* ordered GeSe0.75S0.25, nanosheet: PET-OMAD-S (machine-learned potential) enthalpy of mixing from the two-dimensional end members GeSe and GeS of the same structure type 3.520 meV atom⁻¹